Simulation summary

r2SCAN gives vacant O site near the boundary between non-crystalline HfO₂ and non-crystalline InGaZn₄O₇ (0.9 Å into the amorphous InGaZn4O7 from interface 2, at a site bonded to 1 Hf + 1 In + 2 Zn) (remark: one site in one model; the glass itself may hold the carrier; the same calculation in HSE06 missed its lab check) a transition level above valence band of amorphous InGaZn4O7 (+1/0) of 0.88 eV.

TASK gives an O vacancy with added 2 H near the interface of amorphous Al2O3 on amorphous InGaZn4O7 (5.2 Å into the amorphous Al2O3 from interface 1) (remark: one site in one model; one charge is only metastable; includes a wider rearrangement of the stack; the same calculation in HSE06 missed its lab check) a transition level above valence band of amorphous InGaZn4O7 (+2/+1) of 5.10 eV and a transition level above valence band of amorphous InGaZn4O7 (+2/0) of 2.34 eV.